Calculated properties

| Crystal | Symmetry | Method | Result |
|---|---|---|---|
| rhombohedral CrYO3 | R-3c | HSE06 | calculated band gap 4.55 eV |
| trigonal PtIr2Rh2 | P-3m1 | r2SCAN | interband ε2 (3 eV) 20; interband ε2 (5 eV) 5.1 |